DFT results

* SnTl4S4 [No. 14]: r²SCAN+rVV10 EFG Vzz (Sn) 1.85 ×10²¹ V/m², quadrupole asymmetry parameter for tin 0.72
* Bi2Ga2Au3 [No. 12]: r²SCAN N(EF) including spin-orbit coupling 0.26 per eV per atom
* RbTlZnBr4 [P21/m]: r²SCAN+rVV10 E(VB) − E(VB−1) 0.00 eV
* CuIrLaSi2 [No. 119]: r²SCAN Cu quadrupolar coupling magnitude 13.7 MHz, highest ν_NQR(Cu) 6.85 MHz, EFG Vzz (Si) -2.42 ×10²¹ V/m², quadrupole asymmetry parameter for silicon 0.81
* Ag2Sc2La [No. 127]: r²SCAN Sc quadrupolar coupling magnitude 11.7 MHz, highest ν_NQR(Sc) 2.52 MHz, EFG Vzz (Ag) -2.81 ×10²¹ V/m², quadrupole asymmetry parameter for silver 0.81
* Nb2Ru [P-3m1]: r²SCAN single-crystal elastic constant C11 346 GPa, single-crystal elastic constant C12 156 GPa, single-crystal elastic constant C13 181 GPa, single-crystal elastic constant C33 327 GPa, single-crystal elastic constant C44 120 GPa, single-crystal elastic constant C14 35.0 GPa
* AlGa2 [No. 12]: r²SCAN absorptive part of the interband relative permittivity at 0.5 eV 72, absorptive part of the interband relative permittivity at 0.75 eV 63, absorptive part of the interband relative permittivity at 1 eV 83, absorptive part of the interband relative permittivity at 1.25 eV 72, absorptive part of the interband relative permittivity at 1.5 eV 46, absorptive part of the interband relative permittivity at 2 eV 28
* Fe5Li6O12 [No. 5]: r²SCAN+U me* at 20° from [10−1] 3.0 m_0, conduction-band effective mass along b 3.9 m_0, me* at 11° from [101] 4.0 m_0
* CmHI2 [No. 160]: r²SCAN+rVV10 EFG Vzz (H) -0.38 ×10²¹ V/m², quadrupole asymmetry parameter for hydrogen 0.02, H quadrupolar coupling magnitude 0.026 MHz, highest ν_NQR(H) 0.020 MHz
* Ag2RuY2 [No. 139]: r²SCAN average Y Bader charge 1.57 e, average Ru Bader charge -1.83 e, average Ag Bader charge -0.65 e
* VMnSi4 [C2/m]: r²SCAN plasma frequency 3.03 eV, Fermi velocity vF (rms) 3.69 ×10⁵ m/s, resistivity–mean free path product (ρλ) 20.5 ×10⁻¹⁶ Ω m², minimum plasma energy ħω_p 2.53 eV, maximum plasma frequency 3.61 eV, ρλ along the most favorable axis 15.3 ×10⁻¹⁶ Ω m²
* samarium formate [No. 160]: r²SCAN n(Sm 5d) per atom summed over filled states 1.1, samarium 5d band centre (filled states only, valence band top at zero) -3.80 eV, n(H 1s) per atom summed over filled states 0.8, hydrogen 1s band centre (filled states only, valence band top at zero) -5.50 eV, n(C 2p) per atom summed over filled states 2.0, carbon 2p band centre (filled states only, valence band top at zero) -5.79 eV
* Al4Pt4Sr3 [No. 217]: r²SCAN EFG Vzz (Sr) -7.23 ×10²¹ V/m², quadrupole asymmetry parameter for strontium 0.00, Sr quadrupolar coupling magnitude 53.3 MHz, highest ν_NQR(Sr) 8.88 MHz, EFG Vzz (Al) -1.02 ×10²¹ V/m², quadrupole asymmetry parameter for aluminum 0.00
* RhMn3Ti4 [No. 47]: r²SCAN DOS(EF) 0.59 per eV per atom
* In2Nb5Ti4 [No. 12]: r²SCAN formation energy from the elements -0.1 eV per atom
* Ni4Sr2GeAs3 [No. 115]: r²SCAN Ge quadrupolar coupling magnitude 62.4 MHz, highest ν_NQR(Ge) 10.4 MHz